Calculations on Ga2SbS4 in I4/m (biaxial ε∥ = +0.8%, (001) plane) with optB86b-vdW (remark: doubtful: a missing or small moment may come from starting with too little spin, or none) yield an electronic DOS in a window of about ±0.2 eV centered on the Fermi energy of 0.663 states/eV per atom.

With DFT (r2SCAN), we obtain for Hf2TaNbGe2 in P-4m2 an electronic DOS in a window of about ±0.2 eV centered on the Fermi energy of 0.335 states/eV per atom, an orientationally averaged unscreened plasma frequency of 4.122 eV, an unscreened plasma energy in the basal plane of 4.619 eV, an unscreened plasma frequency along c of 2.880 eV, a direction-averaged ρλ of 18.34 10⁻¹⁶ Ω m² and an in-plane ρ0 × λ (⊥ c) of 15.49 10⁻¹⁶ Ω m².

Calculations on Al5P3BiSb in R3m with AM05 yield an electronic DOS in a window of about ±0.2 eV centered on the Fermi energy of 0.074 states/eV per atom.

Calculations on BaSrPtZn in R3m with vdW-DF3-opt1 yield an electronic DOS in a window of about ±0.2 eV centered on the Fermi energy of 0.691 states/eV per atom.

With mBEEF, we obtain for La3AlO in Pm-3m (+3.38% shear, axes [110] and [001]) an electronic DOS in a window of about ±0.2 eV centered on the Fermi energy of 0.620 states/eV per atom, an E_strain of 2.764 meV/atom and a τ of 1.105 GPa.

Calculations on TiNb3 in Fm-3m with DFT (r2SCAN) yield an electronic DOS in a window of about ±0.2 eV centered on the Fermi energy of 1.710 states/eV per atom, an average Fermi velocity of 4.197 10⁵ m/s, an orientationally averaged unscreened plasma frequency of 7.652 eV and a direction-averaged ρλ of 4.204 10⁻¹⁶ Ω m².

With r2SCAN+rVV10, we obtain for Y2AuO2 in I4/mmm an electronic DOS in a window of about ±0.2 eV centered on the Fermi energy of 0.173 states/eV per atom.

Calculations on NiAuIn2 in R3m (in the NiAuAg2 lattice) with DFT (PBEsol) (remark: doubtful) yield an electronic DOS in a window of about ±0.2 eV centered on the Fermi energy of 0.502 states/eV per atom and an average Fermi velocity of 5.485 10⁵ m/s.

Calculations on MoNi in Pmma (in the MoRh lattice) with DFT (LDA) yield an electronic DOS in a window of about ±0.2 eV centered on the Fermi energy of 1.020 states/eV per atom.

Calculations on Au2AgSi in R-3m with DFT (LDA) yield an electronic DOS in a window of about ±0.2 eV centered on the Fermi energy of 0.319 states/eV per atom and an average Fermi velocity of 9.164 10⁵ m/s.

With r2SCAN+D3(BJ), we obtain for Mo4C3 in I4/mmm an electronic DOS in a window of about ±0.2 eV centered on the Fermi energy of 0.444 states/eV per atom.

Calculations on SrAlSn in P-6m2 with hybrid DFT (HSE06) yield an electronic DOS in a window of about ±0.2 eV centered on the Fermi energy of 0.329 states/eV per atom, an average Fermi velocity of 7.379 10⁵ m/s, a shear modulus (VRH average) of 29.63 GPa, a VRH Young's modulus of 72.13 GPa, an elastic modulus C11 of 104.6 GPa and an elastic modulus C12 of 44.10 GPa.